r²SCAN run on FeAgAl2 (P4/mmm) finished: magnetic moment = 0.00 μB per atom
r²SCAN+rVV10 run on H6B8O15 (Pc) finished: magnetic moment = 0.00 μB per atom
r²SCAN run on Ga4Si (C2/m) finished: magnetic moment = 0.00 μB per atom
r²SCAN+U run on Cu3MgSi4O12 (Pmc21) finished: magnetic moment = 0.00 μB per atom